{"formula": "Sc3Rh2In3(10-10)", "sg": "No. 189", "case": "19.2-Å-thick slab", "xc": "HSE", "work function [eV]": 3.5}
{"formula": "Sc2RhGa3", "sg": "P63/mmc", "case": "(10-10) surface, 13.6 Å film", "xc": "HSE12s", "work function [eV]": 3.5}